CdMgSSe (R3m) (+1.5% (0001) biaxial strain, out-of-plane dimension fixed) was studied in r2SCAN (remark: without LO-TO splitting), where its maximum zone-center phonon frequency (no LO-TO splitting) equals 353 cm⁻¹. La2O3 (C2/m) was studied in PBEsol, where its mean distance between the lanthanum site and the 7 closest atoms equals 2.509 angstrom. Cs2H9RbZn3 (R-3m) was studied in HSEsol, where its calculated band gap equals 0.59 eV. Within LDA, CNORb (R3m) is found to have an enthalpy of formation of -1.09 eV per atom. Within r2SCANh, Cs2KRbCa4Sb4 (I4mm) (-1% uniaxial strain along [100]) is found to have a calculated direct band gap of 2.429 eV. As2BaCoRu (I-4m2) was studied in MACE-MPA-0 (machine-learned potential), where its enthalpy of formation equals -0.64 eV per atom. Within PET-OMat-S (machine-learned potential), BLaPtRh2 (P4/mmm) is found to have a mean atomic volume of 16.1 Å³ per atom. O4Zn2Zr (Pbam) was studied in MS1 (remark: doubtful: it includes the strain energy of another functional's geometry), where its enthalpy of formation equals -2.27 eV per atom. Within PBEsol, Sc2Se3 (C2/c) is found to have an enthalpy of formation of -1.70 eV per atom. AlAs7In6 (I-4m2) was studied in r2SCAN, where its lowest zone-centre optic mode frequency (negative when imaginary) equals 36.95 cm⁻¹, its mean κ_lat (T = 300 K) equals 16.14 W/mK, its phonon thermal conductivity κ_ph in the plane normal to c at room temperature equals 18.57 W/mK and its mean phonon thermal conductivity κ_ph at room temperature, excluding phonon-isotope scattering equals 16.16 W/mK. Within LDA, CuGaMg4 (I422) (remark: without LO-TO splitting) is found to have a maximum zone-center phonon frequency (no LO-TO splitting) of 285 cm⁻¹. Cl5Rb2Sc (P4/mmm) was studied in r2SCAN, where its lowest zone-centre optic mode frequency (negative when imaginary) equals 37.84 cm⁻¹, its ⟨ε_∞⟩ equals 2.519, its orientationally averaged refractive index in the long-wavelength limit equals 1.587 and its extraordinary minus ordinary refractive index equals 0.038.